Simulation summary

formula & system & method & remark & result \\
\hline
gaseous RhH(PF3)3 & name: hydridotris(trifluorophosphine)rhodium & ωB97X-D3(BJ) & - & zero-point energy 1.079 eV \\
gaseous InCl3⁺ & doublet, cation of: indium trichloride & ωB97X-D3(BJ) & - & zero-point energy 0.088 eV \\
gaseous CF3Br & name: bromotrifluoromethane & ωB97X-D3(BJ) & - & zero-point energy 0.397 eV; lowest harmonic wavenumber 306 cm-1; highest harmonic wavenumber 1228 cm-1 \\
gaseous AlBr3(py)⁻ & doublet, anion of: tribromo(pyridine)aluminium & ωB97X-D3(BJ) & - & zero-point energy 2.500 eV \\
gaseous H3PO4⁻ & doublet, anion of: phosphoric acid & ωB97X-D3(BJ) & the ion is at best metastable & zero-point energy 1.307 eV; lowest harmonic wavenumber 317 cm-1; highest harmonic wavenumber 3575 cm-1 \\
gaseous Fe(CO)3⁻ & doublet, anion of: tricarbonyliron & ωB97X-D3(BJ) & a ground state's spin is unsure & zero-point energy 0.636 eV; lowest harmonic wavenumber 49 cm-1; highest harmonic wavenumber 2024 cm-1 \\
gaseous AlMeCl⁺ & singlet, cation of: chloro(methyl)aluminium & ωB97X-D3(BJ) & - & zero-point energy 1.025 eV; lowest harmonic wavenumber 136 cm-1; highest harmonic wavenumber 3161 cm-1 \\
gaseous GeEt3Cl⁻ & doublet, anion of: chlorotriethylgermane & ωB97X-D3(BJ) & the ion is at best metastable & zero-point energy 5.336 eV \\